DFT results

* ZrNbC₂ (R3̄m, no. 166), uniaxial [0001] strain of +0.75%: PET-MAD-S 1.6 (machine-learned potential) energy relative to the unstrained cell 0.732 meV/atom, uniaxial stress, positive in tension 2.687 GPa
* Sn2SSe (P4/mmm), +1.6% uniaxial strain along [100]: SevenNet-0 (machine-learned potential) volume 27 Å³/atom
* LiYAuP₂ (Pmmm, no. 47): PET-OMAD-S (machine-learned potential) formation energy -0.9 eV/atom
* GaSe, ultrathin sheet: DFT (PBEsol) electron effective mass 0.15 m_e
* MoReTe4 (Cm): DFT (r2SCAN) density of states within about 0.2 eV of the Fermi level 0.419 states/eV per atom
* NiAuSn₆Bi₂ (C2, no. 5): MACE-MPA-0 (machine-learned potential) formation energy -0.1 eV/atom
* Ca₃MnCr₂O₈ (P2₁, no. 4): PBE+U volume 12 Å³/atom
* Li₂GeMoO₆ (R3̄, no. 148), at 8 GPa: DFT (r2SCAN) change in volume -4.331 %